diamond cubic elemental silicon, Se_Si-Cl_i pair, charge 0, spin 1/2, about Cs symmetry, nucleus: Si with 1 Cl at 2.06 Å and 3 Si at 2.32 to 2.33 Å, 4.76 Å from the atom with the most spin by PBEsol on HSE06 geometries (remark: probably depends on the cell's size; sensitive to the k-mesh; the isotropic part lacks core polarization) => ²⁹Si isotropic hyperfine coupling constant -16.3 MHz, anisotropic ²⁹Si hyperfine constant b (A∥ = a + 2b) -0.92 MHz
4H-carborundum [P6_3mc, no. 186], P_Si-Ti_Si pair, 4H polytype, charge 0, spin 1/2, on the quasi-cubic site of Si and the quasi-cubic site of Si, about C1 symmetry, nucleus: Si with 4 C at 1.87 to 1.90 Å, 3.03 Å from the atom with the most spin by DD-PBE0 on HSE06 geometries (remark: the isotropic part lacks core polarization) => ²⁹Si isotropic hyperfine coupling constant -24.7 MHz, anisotropic ²⁹Si hyperfine constant b (A∥ = a + 2b) -0.71 MHz